Computed values

According to r²SCAN, an O atom (bonded to 1 In, 1 Ga and 1 Zn at 1.88 to 2.15 Å) in amorphous In-Ga-Zn oxide (In:Ga:Zn = 1:2:1) (defect-free, quenched sample 7) (remark: such values missed their lab check; a learned potential made the glass; the sign means little, as η is near 1) has a C_Q(¹⁷O) of 3.92 MHz and a quadrupolar asymmetry parameter η_Q of 0.99.

According to rev-vdW-DF2//r²SCAN+rVV10, the etch step (*Ge)(*Si)(*SiCl)GeCl + Cl(g) → (*Si)(*SiCl)GeCl2 + *Ge• (Cl• breaking the Ge-Ge back bond) on Si₀.₅Ge₀.₅(100)-(2×1) surface, each dimer atom capped by one Cl (at a site where one Ge atom starts bonded to Cl at 2.16, Si at 2.41, Si at 2.47, Ge at 2.44 Å, 1.22 nm² cell) (remark: not checked against measurements; one random arrangement of the alloy; without the halogen atom's spin-orbit coupling) has an adsorption energy of the reactant in the initial state, negative when bound of -0.44 eV.

According to PBE0-D3(BJ)//ωB97X-D3(BJ), the gas-phase dissociative electron attachment e⁻ + SiF3(hmds) → SiF2(hmds)⁻ + F (hmds: bis(trimethylsilyl)amido) (remark: not checked against measurements) has a thermochemical threshold E_th(0 K) of 4.95 eV.

According to ωB97M-V//ωB97X-D3(BJ), the vapor-phase ligand redistribution SnCl₄ + Al(N(CH₃)₂)3 → Sn(N(CH₃)₂)Cl₃ + Al(N(CH₃)₂)2Cl (remark: not checked against measurements) has an enthalpy change of the reaction at 298 K of -19.4 kJ/mol, a reaction Gibbs free energy (T = 100 °C, p = 1 bar) of -31.9 kJ/mol, a reaction Gibbs free energy (T = 200 °C, p = 1 bar) of -34.9 kJ/mol, a reaction Gibbs free energy (T = 300 °C, p = 1 bar) of -37.9 kJ/mol and a reaction Gibbs free energy (T = 400 °C, p = 1 bar) of -40.9 kJ/mol.

At the RPBE level, an O3≡Si• dangling bond near the SiO₂/Si₀.₅Ge₀.₅(001) interface, with the Si₀.₅Ge₀.₅ pseudomorphically strained to Si (3.6 Å into the amorphous SiO2 from interface 2, total charge 0, reaction: Si-Cl + H2O → Si-OH + HCl) (remark: one path at one site in one model; the reactants have a lower arrangement; not checked against measurements) shows a forward energy barrier of 0.99 eV and an energy of reaction (final minus initial state) of -0.26 eV.

According to r²SCAN+rVV10, a surface Ga atom (bonded to 3 O, and to O of the adsorbate; 0.1 Å below the adsorbate-free surface's top heavy atom) beside the adsorbed product of the step H2O → OH* + H* (H2O dissociates at a bond to H) on pristine β-Ga₂O₃(010) (coverage 0.73 per nm²) (remark: the surface is metastable, as it has a lower form; the product may have lower forms) has a shortest Ga-O bond distance of 1.80 angstrom, a distance from Ga to its farthest bonded O neighbor of 1.89 angstrom and an interatomic distance of the Ga-O bond (substrate to adsorbate) of 1.89 angstrom.

According to HSE06, Va_{Mg}–Na_{Mg} in MgO (space group Fm3̄m) (charge 0, spin 3/2, about Cs symmetry, nucleus: O with 6 Mg at 2.07 to 2.14 Å, 5.83 Å from the atom with the most spin) has a p-orbital spin population in the atom's PAW sphere of 0.029 electrons.

According to rev-vdW-DF2, the CHC(O)CO adsorbate on Ir(100) has a net atoms-in-molecules (AIM) charge of the adsorbate of -0.60 e, a ΔΦ upon adsorption (1 adsorbate per 1.19 nm²) of 0.10 eV and a highest unscaled harmonic adsorbate frequency ω_max of 2971 cm⁻¹.

According to r²SCAN, an O atom (bonded to 1 In and 3 Zn; to 1 In and 2 Zn without the defect; 2.96 Å from the defect) at an O vacancy holding one H (charge +1; as H on metal; the missing O was bonded to 4 Zn; nearest metals Zn at 1.9 Å, Zn at 2.0 Å, Zn at 2.0 Å, Zn at 3.0 Å and Zn at 3.5 Å) in amorphous ternary oxide containing indium and zinc in a mole ratio of 1 to 3 (remark: not checked against measurements; a learned potential made the glass; without the cell's charged background, about 0.2 eV higher per unit of positive charge; with the core hole its sign may differ) has an initial-state contribution to the O 1s binding energy shift from the average over O atoms in the defect-free film of 0.06 eV and a defect-induced initial-state shift in the O 1s binding energy of the same atom of 0.30 eV.

At the r²SCAN+rVV10 level, a vacuum-separated ZrO₂ (100) slab containing 8 cation planes and constructed from the tetragonal structure (space group P42/nmc) (indexed on a 3.6 × 3.6 × 5.2 Å cell, with 1 × (O replaced by 2 F) on each face per 37 Å² cell) (remark: not checked against measurements; it may have no barrier to the lower form; only metastable) shows a relative energy (vs. this slab's lowest-energy structure found) of 6 meV per cation.

At the r²SCAN level, an O atom (bonded to 1 In, 1 Ga and 1 Zn; 3.45 Å from the defect) at an O vacancy holding one H (charge -1; as H on metal; the missing O was bonded to 2 In, 1 Ga and 1 Zn; nearest metals In at 1.8 Å, In at 2.2 Å, Ga at 2.4 Å, Zn at 2.8 Å and Zn at 3.4 Å) in amorphous In-Ga-Zn oxide (In:Ga:Zn = 2:1:3) (remark: not checked against measurements; a learned potential made the glass; it may ionize in a larger cell; metals trap two of the electrons, and in HSE06 such forms are almost never as stable as charge +1; includes a lasting rearrangement of the glass; without the cell's charged background, about 0.2 eV higher per unit of positive charge; with the core hole its sign may differ) shows an initial-state contribution to the O 1s binding energy shift from the average over O atoms in the defect-free film of -0.14 eV and a defect-induced initial-state shift in the O 1s binding energy of the same atom of 0.07 eV.

At the RPBE//rev-vdW-DF2 level, the reaction HCOOH* → HCOO* + H* on Ru(0001) precovered with 1.3 chd per nm² (1.59 nm² cell, chd: 1,3-cyclohexadiene) (remark: the search may have missed a lower arrangement of the layer) shows an activation barrier relative to the adsorbed reactant of 0.24 eV and a reverse activation barrier from the separately adsorbed products of 1.20 eV.

According to PBEsol, the band of the bend of OH bonded to In and Zn (the higher in wavenumber of 2 such; one mode per cell) at the reacting site after the step O-H* + O-SiH2(NEt2)* → (O)2SiH2* + HNEt2 (earlier: SiH2(NEt2)2 binds at O-H and loses NEt2 as HNEt2) on a-InGaZnO₄ surface at a coverage of 6.9 OH/nm² (1.2 nm² cell) (remark: such values missed their lab check in r2SCAN+rVV10; one small patch, and a learned potential made the glass; the product may have lower forms) has a wave number (harmonic) of 868 cm⁻¹.

At the r²SCAN+rVV10 level, I-covered ZrN(100) at a coverage of 7.2 I atoms/nm², starting from the clean surface (0.84 nm² cell) (remark: from a provisional projection) shows an average I–Zr ICOHP of added I bonded to 2 Zr of -2.43 eV and a mean ICOBI per I–Zr bond, added I with 2 Zr neighbours of 0.53.

According to rev-vdW-DF2//r²SCAN+rVV10, the reaction SnH3* → SnH2* + H* (decomposition of an adsorbed fragment; the group's H moves to a surface Ge atom that is bonded to its site, and its Sn atom bonds to a surface Ge atom that is bonded to its site) at neighbouring atoms of two dimers in one row (Ge-SnH3 and Ge-H) on otherwise clean Ge(001)-2×1 (2.56 nm² cell) (remark: r2SCAN+rVV10 missed its lab check on barriers; a state with two lone dangling bonds may have a lower, spin-polarized form) has an energy barrier of 0.24 eV and a reverse reaction barrier of 0.16 eV.

At the r²SCAN molecular dynamics level, a recoiling Hf atom in HfO2 (monoclinic baddeleyite structure, axes a < b < c, β = 99°, bonded to 7 O, 192-atom cell at 0 K, kicked along [-0.6 -0.44 1], 25° from pointing at a bonded neighbour, on a line that passes 0.9 Å from the O atom 2.0 Å ahead, one trajectory after a recoil of 17.2 eV) (remark: may be off, as a trajectory didn't conserve energy well) shows a recoil atom kinetic energy after 10.55 fs of 14.91 eV, a recoil atom kinetic energy after 13.35 fs of 13.54 eV, a recoil atom kinetic energy after 19.43 fs of 10.14 eV, a recoil atom kinetic energy after 28.18 fs of 6.34 eV, a recoil atom kinetic energy after 42.31 fs of 2.59 eV and a recoil atom kinetic energy after 61.06 fs of 0.61 eV.

At the r²SCAN level, Be-doped Cu Σ5 (310)[001] symmetric tilt grain boundary (fcc) (substituting for Cu 2.1 Å from the boundary plane, one solute atom per 0.81 nm²) (remark: this method missed its lab check) shows an impurity segregation energy with respect to the substitutional position in bulk Cu (negative = attractive) of 0.00 eV.

At the r²SCAN+rVV10 on rescaled r²SCAN geometries level, O bound to the C vacancy in CMo₂ (space group Pbcn) (O next to 6 Mo, including the vacancy's formation, O taken from O2 gas, removed C referred to the pure element) (remark: not checked against measurements) shows a solution energy without ZPE correction of -0.88 eV and an energy of solution corrected for zero-point vibrations using r2SCAN frequencies of -0.86 eV.

At the PBEsol on HSE06 geometries level, Ca on Al's site in α-Al2O3 (space group R-3c) (charge +2, spin 3/2, about C3 symmetry, nucleus: O with 4 Al at 1.85 to 1.99 Å, 2.65 Å from the atom with the most spin, mean of 3 alike) (remark: the ground state is unsure) shows a Fermi contact hyperfine coupling a_iso of ¹⁷O of -0.65 MHz, a ¹⁷O dipolar hyperfine coupling T (A∥ = a_iso + 2T) of -2.16 MHz, an oxygen-17 quadrupole coupling constant (QCC) of 1.81 MHz and a site spin magnetisation (Voronoi-cell integration) of 0.039 electrons.

At the RPBE//r²SCAN+rVV10 level, the etch step (*O)3Si(CH3) + HF(g) + H2O(g) → (*O)3SiF + CH4(g) + H2O(g) (HF replacing CH3, with H2O as the proton's relay) on α-cristobalite SiO₂(101) with a surface Si-CH₃ density of 4.9 nm⁻² (1.63 nm² cell) (remark: not checked against measurements) shows a co-adsorption energy of the two reactant molecules (negative if bound) of -0.37 eV, a reaction energy ΔE_r (free reactants → free products) of -1.64 eV, a ΔE_rxn from isolated reactants to adsorbed products (before desorption) of -1.53 eV and a total desorption energy of the two gaseous products of -0.11 eV.

According to ωB97X-D3(BJ), the reactant complex of the gas-phase ligand exchange Rh(C2H4)2(acac) + AlCl3 → Rh(C2H4)2Cl + Al(acac)Cl2 (singlet; acac: acetylacetonate) has an interatomic distance R(Rh-O) for the bond cleaved during the reaction of 2.11 angstrom, a MBO(Rh–O) for the bond broken during the reaction of 0.46, an interatomic distance R(Al-Cl) for the bond cleaved during the reaction of 2.14 angstrom, a MBO(Al–Cl) for the bond broken during the reaction of 1.00, a d(Rh–Cl) for the bond formed by the reaction of 2.86 angstrom and a Mayer bond order (MBO) of the Rh–Cl bond created during the reaction of 0.23.

At the optB88-vdW//rev-vdW-DF2 level, Mo/Si-terminated tetragonal MoSi₂(110) with adsorbed cyclo[CH(SiI₃)CHCHCHCH] (remark: the same calculation in rev-vdW-DF2 missed its lab check on binding energies; some starts fell apart, so it may be short-lived) shows an adsorption free energy in the harmonic approximation at 200 °C and 10 Pa of -1.57 eV, an adsorption free energy in the harmonic approximation at 300 °C and 10 Pa of -1.28 eV and an adsorption free energy in the harmonic approximation at 400 °C and 10 Pa of -0.99 eV.

According to r²SCAN+rVV10, the band of the scissor of NH2 bonded to Hf (2 modes per cell) at the reacting site after the step N-Hf(NH2)(NMe2)2* + NH3 → N-Hf(NH2)2(NMe2)* + HNMe2 (earlier: Hf(NMe2)4 binds at N-H and loses NMe2 as HNMe2, then NH3 replaces the grafted group's NMe2 with NH2, releasing HNMe2) on β-Si₃N₄(0001) covered with NH₂ (6.0 nm⁻²) and NH (6.0 nm⁻²) (1.5 nm² cell) (remark: such values missed their lab check in r2SCAN+rVV10; the product may have lower forms) has a position of the band's lowest-lying mode in the harmonic approximation of 1527 cm⁻¹ and a highest harmonic normal-mode frequency within the band of 1548 cm⁻¹.

At the HSE06 level, gallium vacancy near the heterointerface of pseudomorphic Al₀.₅Ga₀.₅N grown on GaN(0001) (3.6 Å into the GaN from interface 1, the Ga face, (0001), of GaN against Al0.5Ga0.5N, at a site bonded to 4 N) (remark: one site in one model; this method missed its lab check) shows an isotropic 14N hyperfine parameter at the most spin-polarized atom in charge state -1 of 18.8 MHz.